Compound, Space group, System, Functional, Remark, Result
hexagonal Fe7Si4, P-6m2, -, DFT-PBE, -, cell volume per atom 11.9 Å3/atom
PbZnTe2, -, "two-dimensional structure, biaxial strain ε_∥ = -0.5%", PBE0@PBE, -, calculated energy band gap 2.47 eV
tetragonal ordered Hf0.5Zr0.5SiO4, I-4m2, -, DFT-r2SCAN, -, shear modulus (VRH average) 110.5 GPa; aggregate Young's modulus Y (VRH) 286.1 GPa; c11 432.7 GPa; c12 67.56 GPa; c13 155.1 GPa
Li2CoCl4, Cmmm, -1.5% biaxial strain in the (001) plane, DFT-PBE, -, longest center-to-vertex distance in the Co coordination polyhedron 2.457 Å; out-of-plane strain normal to (001) 0.683 %
Hf3Mo2N5, Immm, -, PW91, doubtful: it includes the strain energy of another functional's geometry, formation energy -1.19 eV per atom
Li2MnF5, C2/c, "+2% uniaxial strain along [010], other dimensions held", CHGNet 0.3.0 (machine-learned potential), not the ground state, strain energy per atom 0.916 meV per atom; σ_uniaxial (tensile > 0) 1.219 GPa
rhombohedral PdAuZn2Ge2, R3m, -, PET-OMat-S (machine-learned potential), -, "c44 8.13 GPa; isotropic Poisson ratio (VRH) 0.449; longitudinal wave speed c_L in a polycrystal 3.433 km/s; speed of sound (shear waves, polycrystal) 1.044 km/s; elastic Debye temperature θ_D 133.4 K"
hexagonal InB5N6, P-62m, 2 GPa, rev-vdW-DF2, doubtful, directionally averaged hole effective mass (harmonic mean) 0.749 m_e